Within LAK on r2SCAN geometries, an O atom (bonded to 1 In, 1 Ga and 1 Zn; 2.59 Å from the defect) at interstitial H (charge -1; as a hydroxyl; nearest metals Ga at 2.4 Å, In at 2.5 Å, Zn at 2.6 Å, In at 2.6 Å and Ga at 3.5 Å) in InGaZnO4 quenched into the amorphous state at 3 K ps⁻¹ (remark: such values missed their lab check; a learned potential made the glass; metals trap two of the electrons, and in HSE06 such forms are almost never as stable as charge +1; includes a lasting rearrangement of the glass) is found to have a ¹⁷O quadrupole coupling constant (C_Q) of 5.24 MHz.